| Compound | Symmetry | System | Functional | Remark | Substitution energy [eV] |
|---|---|---|---|---|---|
| trigonal Sn5Ge5Si2 | P3m1, trigonal | C at the Ge position (site 1 of 5), 1 out of 15 | mBEEF | doubtful: it includes the strain energy of another functional's geometry | 1.97 |
| trigonal niobium monosulfide (NbS) | P-3m1, trigonal | Zr at the Nb position, 1 out of 18 | SevenNet-l3i5 (machine-learned potential) | - | -1.16 |
| hexagonal Sc2CS | P63/mmc, hexagonal | Sb at the S position, 1 out of 8 | MS-B86bl | doubtful: it includes the strain energy of another functional's geometry | 4.04 |
| trigonal Mg5Pd | P31m, trigonal | Ni at the Pd position, 1 out of 12 | r2SCAN+rVV10 | doubtful: it includes the strain energy of another functional's geometry | 1.60 |
| monoclinic Hf2ZrSnSe8 | P2/m, monoclinic | Sb at the Se position (site 3 of 4), 1 out of 16 | rev-vdW-DF2 | - | 1.35 |
| cubic RhPtSi | F-43m, cubic | Ir at the Pt position, 1 out of 8 | PET-OMat-S (machine-learned potential) | - | 0.56 |
| tetragonal Zr4WZn3 | P4/mmm, tetragonal | Ag at the Zn position (next to 1 W, 5 Zn and 8 Zr), 1 out of 12 | SevenNet-l3i5 (machine-learned potential) | doubtful: it relaxed to a cell whose proportions differ from the given one's by over 8% | 0.47 |
| monoclinic ScAlN2 | Pm, monoclinic | Si at the N position (site 3 of 6), 1 out of 12 | HSE | doubtful: it includes the strain energy of another functional's geometry | 8.37 |
| 1T-hafnium ditelluride | - | Ga at the Hf position, 1 out of 9 | rVV10 | - | 2.43 |
| orthorhombic strontium zirconate | Pnma, orthorhombic | Hf at the Sr position, 1 out of 8 | r²SCAN | doubtful | 4.30 |
| TaW3S8 | Imm2 | Cl substituting for S (site 4 of 4), 1 in 16 | HSE06+D3(BJ) | doubtful: it includes the strain energy of another functional's geometry | -0.18 |
| B1 scandium monoselenide | - | B at the Se position, 1 out of 16 | GGA-PBEsol | doubtful | 1.54 |
| tetragonal Hf2Ge | I4/mcm, tetragonal | Nb at the Hf position, 1 out of 16 | LDA | doubtful: it includes the strain energy of another functional's geometry | 0.28 |
| tetragonal Ti3Cu2Ga | P4/mmm, tetragonal | Al at the Ga position, 1 out of 4 | SevenNet-0 (machine-learned potential) | - | 0.06 |
| NbW2S3Te3 | Cm | Se substituting for S (site 2 of 3), 1 in 9 | optB88-vdW | doubtful: it includes the strain energy of another functional's geometry | 0.77 |
| monoclinic fergusonite lutetium niobate | - | In at the Nb position, 1 out of 4 | r2SCAN-L | doubtful: it includes the strain energy of another functional's geometry | 8.28 |
| beta-gallium(III) selenide | - | Cl at the Se position (site 2 of 3), 1 out of 30 | GGA-PBEsol | doubtful | 0.79 |
| chalcopyrite zinc tin phosphide | - | Zr at the Zn position, 1 out of 10 | BEEF-vdW | doubtful: it includes the strain energy of another functional's geometry | 0.73 |
| orthorhombic hafnium pentatelluride (HfTe5) | Cmcm, orthorhombic | W at the Hf position, 1 out of 6 | rVV10 | - | 3.43 |
| tetragonal CoNiCu3Al5 | P4mm, tetragonal | Zn at the Al position (site 5 of 5), 1 out of 20 | r²SCAN | - | 0.44 |
| karrooite (magnesium dititanate) | Cmcm, orthorhombic | Ta at the Ti position, 1 out of 12 | vdW-DF | doubtful: it includes the strain energy of another functional's geometry | 0.96 |
| alpha-P3N5 | C2/c | Se substituting for N (site 3 of 3), 1 in 30 | GGA-PBEsol | doubtful: two programs disagree under PBEsol | 4.36 |
| tetragonal Zn2SnGeAs4 | I-4, tetragonal | Si at the Sn position, 1 out of 5 | OFR2 | doubtful: it includes the strain energy of another functional's geometry | -0.01 |
| Zr4CN3 | P4/mmm | S substituting for C, 1 in 4 | LDA | doubtful: it includes the strain energy of another functional's geometry | 0.00 |
| Co2AsTe2 | - | Sn at the As position in a sheet, 1 out of 7 | mBEEF | doubtful: it includes the strain energy of another functional's geometry | 0.77 |
| tetragonal ScZrRh2 | P4/mmm, tetragonal | Nb at the Sc position, 1 out of 8 | r2SCAN+SOC | - | 1.77 |
| trigonal SrMgAu2Ga2 | P-3m1, trigonal | In at the Mg position, 1 out of 9 | HSE | doubtful | 0.79 |
| cubic SrCa3Mg | Pm-3m, cubic | Zn at the Mg position, 1 out of 6 | r²SCAN | - | -0.06 |
| trigonal Sn4S6SeTe | P3m1, trigonal | Ta at the Sn position (site 4 of 4), 1 out of 16 | PET-OMAD-S (machine-learned potential) | doubtful: it includes the strain energy of another functional's geometry | -1.58 |
| Ba2LaRuO6 | R-3 | N substituting for O, 1 in 18 | GGA-PBEsol | not the ground state | 3.62 |
| rhombohedral Pd3AuBi2Sb6 | R-3, rhombohedral | Pb at the Bi position, 1 out of 8 | r2SCAN+SOC | doubtful: it includes the strain energy of another functional's geometry | -0.01 |
| spinel nickel germanate | - | Co at the Ge position, 1 out of 8 | r²SCAN | doubtful: the run may have ended in a false, metastable or unconverged electronic or spin state | 3.18 |